DFT results

O vacancy with 2 N in place of 2 O beside it near the interface of orthorhombic Hf0.5Zr0.5O2(100) on amorphous SiO2, 0.3 Å into the orthorhombic Hf0.5Zr0.5O2 from interface 1 by TASK (remark: one site in one model; one charge is only metastable; the defect moves or rebonds away from this site; includes a wider rearrangement of the stack; the same calculation in HSE06 missed its lab check) → ε(0/-1) − E_VBM (orthorhombic Hf0.5Zr0.5O2) 5.88 eV